Simulation summary

sodium strontium aluminum phosphide (NaSr2AlP3) (C2/m, no. 12) / hybrid DFT (HSE06) / calculated energy gap 1.0 eV